Calculated properties

We ran DFT (r2SCAN) on Mg<sub>2</sub>OSe (space group I-42d, #122) and found that its shear modulus is 27 GPa and its Young's modulus is 72 GPa.
When interstitial B in Sc2GeN (space group P63/mmc) is calculated with DFT (r2SCAN), the binding energy of one added B atom is -0.50 eV, the volume that one added B atom takes up is 6.5 Å³ and the change of the cell's net moment with one B atom added is 0.00 μB.
We ran r²SCAN+rVV10 on In<sub>2</sub>Zn<sub>3</sub>Te<sub>6</sub> (space group R3, #146) and found that its volume is 32 Å³/atom.
We ran DFT (r2SCAN) on Pd<sub>4</sub>Sr<sub>3</sub>As<sub>4</sub> (space group Pmmm, #47) and found that its density is 6.89 g/cm³, its energy above competing phases is -2 meV/atom, its cohesive energy is 4.01 eV/atom and its states at Fermi level is 0.31 per eV per atom.